C2H4 on the unhydroxylated, clean rutile SnO2(110) slab, adsorbed as the whole molecule, 0.78 per square nanometre | r²SCAN+rVV10 (remark: depends on the slab's thickness) | adsorption energy (negative if bound): -1.69 eV
interstitial O2 molecule in amorphous In-Ga-Zn oxide (In:Ga:Zn = 2:3:1), site adjoining a void, optimized at q = 0 to O2 of spin multiplicity 3, one O with a 2.56 Å bond to In, the other with no M–O bond | r²SCAN (remark: a learned potential made the glass; not checked against measurements, and a related check on crystals missed; one site in one model) | effective correlation energy U: -0.20 eV
Au on Se's site in free-standing monolayer InSe | r²SCAN+rVV10+SOC (remark: the same atoms are lower as another defect; such values missed their lab check) | transition level above valence band (+1/0): 1.16 eV | transition level below conduction band (+1/0): 0.89 eV | transition level relative to the vacuum level (+1/0): -5.08 eV
gas-phase reaction Mo(NMe2)4 + HF → MoF(NMe2)3 + HNMe2 | transition-state theory on PBE0-D3(BJ)//ωB97M-V (remark: not checked against measurements; the saddle lies below the separated products; the reactants first form a complex; a lower saddle may have been missed; the barrier from the reactants' complex may be much higher) | log10 of the rate per molecule in s⁻¹ under 100 Pa of the co-reactant (300 °C): 6.4 | log10 of the rate per molecule in s⁻¹ under 100 Pa of the co-reactant (400 °C): 5.9
SrZrO3 (perovskite), (001) thin film at a biaxial misfit strain of +3%, Pnma symmetry, a ≤ b in pseudocubic notation, single-domain state at 0 K, mechanically clamped | PBEsol (remark: not checked against measurements) | mean static permittivity: 68.5 | static permittivity normal to the film: 33.5 | static permittivity along a: 86.0 | static permittivity along b: 86.0 | static permittivity along c: 33.5
O in place of one Ir atom 2.2 Å below the Ir(111) surface, O relaxes off the site | BEEF-vdW on rescaled rev-vdW-DF2 geometries (remark: the same calculation in rev-vdW-DF2 missed its lab check on pure metals) | substitution energy (O taken from gaseous H2O minus H2, Ir returned to solid Ir): 3.79 eV | segregation energy (from the like site 4.4 Å deep, negative if this site is favored): -0.45 eV
GaN (gallium nitride), point defect In_Ga, neutral charge state | HSE06 | distance from In to N (the 3 nearest N): 2.09 Å | stretching force constant between In and N (the 3 nearest N): 10.4 eV/Å² | distance from In to N (the 4th nearest N): 2.11 Å | stretching force constant between In and N (the 4th nearest N): 9.5 eV/Å²
interstitial O at the hcp Ru (12 -10 -2 3)/(-4 -6 10 13) asymmetric 53° boundary, MLIP stability rank 135/161 (rank 1 most stable), solute coverage 0.77 atoms/nm² | RPBE (remark: not checked against measurements; may depend on the cell's size) | segregation energy from its most stable site in bulk Ru (negative if bound): -0.10 eV
zinc-blende BP (F-43m), Sn on P's site, charge -1, no free-carrier scattering | HSE06 (partly with r²SCAN force constants) + T-matrix and Boltzmann transport (remark: the same calculation in r2SCAN missed its lab check on dopants that give free carriers) | lattice thermal conductivity at 300 K (1e17 defects/cm³): 528 W/(m K) | lattice thermal conductivity at 300 K (1e18 defects/cm³): 483 W/(m K) | lattice thermal conductivity at 300 K (1e19 defects/cm³): 350 W/(m K) | lattice thermal conductivity at 300 K (1e20 defects/cm³): 161 W/(m K) | lattice thermal conductivity at 300 K (1e21 defects/cm³): 49.9 W/(m K)
Al(N(CH3)2)2F adsorbed on Al-terminated Al3Ta(110) | detailed balance with unit sticking on RPBE//rev-vdW-DF2 (remark: the same calculation in rev-vdW-DF2 missed its lab check on binding energies) | log10 of the desorption rate constant in s⁻¹ (200 °C): 3.0 | log10 of the desorption rate constant in s⁻¹ (300 °C): 6.0 | log10 of the desorption rate constant in s⁻¹ (400 °C): 8.0
Sn substitution for Si at the (011) TB of C54 TiSi2, 1.13 nm² of boundary area per solute atom, cell axes in order of increasing length a, b, c | r²SCAN (remark: not checked against measurements) | Rice-Wang change in the work of separation per solute atom (negative if embrittling) (solute at its most stable site on either fracture surface): -1.62 eV | change in the work of separation per area (solute at its most stable site on either fracture surface): -0.23 J/m² | free-surface segregation energy from a substitutional site in bulk TiSi2 (negative if bound) (solute at its most stable site on either fracture surface): -1.73 eV
formation of cyclo[CH2CH2CHCHCH]* and H* from cyclo[CH2CH2CH2CHCH]* on the Si termination of tetragonal MoSi2(112) | harmonic transition-state theory on RPBE//rev-vdW-DF2 (remark: the surface itself rearranges) | log10 of the backward rate constant in s⁻¹ (300 °C, per site at unit coverages): 7.3
an O vacancy near the interface of SiO2 on Si(001) (model 2), 5.0 Å into the amorphous SiO2 from interface 1, total charge +1, reaction: Si-H-Si → Si-Si + H on a nearby anion | r²SCAN + harmonic transition-state theory (remark: one path at one site in one model; the products have a lower arrangement; only H's modes are counted; no tunnelling; not checked against measurements) | kinetic isotope effect on the reverse rate, hydrogen over deuterium (at 125 °C): 4.4 | kinetic isotope effect on the reverse rate, hydrogen over deuterium (at 400 °C): 2.6
A-La2O3, point defect Zn_i, chemical potentials referenced to the elemental phases | HSE06 (remark: a lower state may be missing; not checked against measurements) | formation energy with Fermi level in mid gap: 2.38 eV | most stable charge with Fermi level in mid gap: 2 e | formation energy with Fermi level at valence band top (charge +2): -2.89 eV | formation energy with Fermi level at valence band top (charge 0): 4.43 eV | formation energy with Fermi level at valence band top (charge -3): 18.33 eV
[Ga(C2H2O2S)(H2O)4]⁺ in aqueous solution, octahedral, singlet, ligand bound by 1 carboxyl O and 1 thiol S; ligand, in any protonation state: thioglycolate | ωB97M-V/SMD//B3LYP-D4 with no outer waters | intrinsic atomic orbital charge on Ga: 1.13 e | intrinsic atomic orbital charge on the thioglycolate ligand: -1.02 e | mean intrinsic atomic orbital charge per water ligand: 0.22 e | intrinsic atomic orbital charge on the most positive H: 0.449 e
F at the bcc Mo Σ17 (530)[001] symmetric tilt grain boundary, solute coverage of one atom per 0.87 nm² | r²SCAN (remark: only its sign was checked against measurements) | Rice-Wang change in the work of separation per solute atom (negative if embrittling) (solute at its most stable site on either fracture surface): -3.27 eV | change in the work of separation per area (solute at its most stable site on either fracture surface): -0.60 J/m²
intermediate in the aqueous cleavage of the Si-O bond of SiH2(SiH3)-OH (a cluster model of silicon) by HF with H3O⁺, 3 further explicit waters, etchant at 1 mol/L, its parts already together, associative path; at this point: adduct | ωB97M-V/SMD//B3LYP-D4 | Si-O Wiberg bond order (bond to the leaving group): 0.21 | intrinsic atomic orbital charge on the central Si: 0.88 e | intrinsic atomic orbital charge on the leaving O: -0.74 e | Si-F Wiberg bond order (new bond): 0.49
a-TiO2 slab with 4.1 surface OH per nm², reaction C6H6N* + H2O → aniline + OH* at a full inhibitor layer of aniline (bound by aniline + OH* → C6H6N* + H2O; 2.7 per nm²), 1.46 nm² supercell | HSE06-D3(BJ)//r²SCAN+rVV10 (remark: r2SCAN+rVV10 missed its lab check on layers' densities and losses; a lower path may exist; one patch of a glass that a learned potential made) | activation barrier (from the adsorbed state): 0.55 eV | transition-state energy (relative to the separated reactants): -0.07 eV
Ni(tmeda)Cl2 adsorbed on Ni/Si-terminated NiSi(010) (axes b < a < c), tmeda: tetramethylethylenediamine | detailed balance with unit sticking on rev-vdW-DF2 (remark: this method missed its lab check on binding energies; some starts fell apart, so it may be short-lived) | log10 of the desorption rate constant in s⁻¹ (200 °C): -13.2 | log10 of the desorption rate constant in s⁻¹ (300 °C): -7.8 | log10 of the desorption rate constant in s⁻¹ (400 °C): -4.1
gaseous Me-amd⁺, singlet, rearranged, cation of: the neutral radical of the N,N'-dimethylacetamidinato ligand | PBE0-D3(BJ)//ωB97X-D3(BJ) | electronic energy of the triplet relative to the singlet: 0.30 eV
Al(CH3)2ClF(a) → Al(CH3)ClF(a) + CH3(a), IrAl(110), Al/Ir termination | harmonic transition-state theory on RPBE//rev-vdW-DF2 (remark: the saddle has no imaginary mode on a rigid slab; the barrier may be too low, as DFT didn't follow the whole path) | log10 of the forward rate constant in s⁻¹ (200 °C): 12.8 | log10 of the forward rate constant in s⁻¹ (300 °C): 12.7 | log10 of the forward rate constant in s⁻¹ (400 °C): 12.7 | log10 of the backward rate constant in s⁻¹ (300 °C, per site at unit coverages): 4.0
amorphous phase of InGaZnO4 (3 K/ps quench), O atom (bonded to 1 In, 1 Ga and 1 Zn; to 2 In, 1 Ga and 1 Zn without the defect; 3.17 Å from the defect) at interstitial H (charge +1; as a hydroxyl; nearest metals Zn at 2.4 Å, In at 2.6 Å, In at 2.7 Å, Zn at 2.9 Å and Zn at 3.0 Å) | r²SCAN (remark: such values missed their lab check; a learned potential made the glass) | quadrupole coupling C_Q of ¹⁷O: 5.26 MHz | field-gradient asymmetry η: 0.28
nonpolar o-phase (Pbcn) Hf0.5Zr0.5O2 (011) film with 8 layers of metal ions and vacuum on both sides, hkl relative to a 4.9 Å × 5.7 Å × 5.2 Å cell, alternating Hf and Zr cation planes, unpassivated | LDA on r²SCAN+rVV10 geometries (remark: not checked against measurements) | surface energy (mean of both faces): 1.77 J/m² | energy relative to the bulk monoclinic (P21/c) phase: 722.7 meV per cation | energy of the crystal that it was cut from relative to the bulk monoclinic (P21/c) phase: 194.4 meV per cation | magnitude of the difference between its faces' vacuum levels: 0.27 eV
the reaction Al(CH3CH(CH2)CH3)2* + CuCl* → Al(CH3CH(CH2)CH3)2Cl* + Cu* on Al-terminated θ-CuAl2(001) | harmonic transition-state theory on rev-vdW-DF2 (remark: this method missed its lab check on barriers; the saddle has no imaginary mode on a rigid slab; the surface itself rearranges) | log10 of the forward rate constant in s⁻¹ (200 °C, per site at unit coverages): 6.4 | log10 of the forward rate constant in s⁻¹ (300 °C, per site at unit coverages): 7.4 | log10 of the forward rate constant in s⁻¹ (400 °C, per site at unit coverages): 8.0